Calculated properties

compound & symmetry & method & remark & ΔHf [eV per atom] \\
\hline
AgZnIn2 & Amm2 & DFT-r2SCAN & - & 0.02 \\
Ti2Au4Ni2B & No. 139 & DFT (LDA) & doubtful: it includes the strain energy of another functional's geometry & -0.04 \\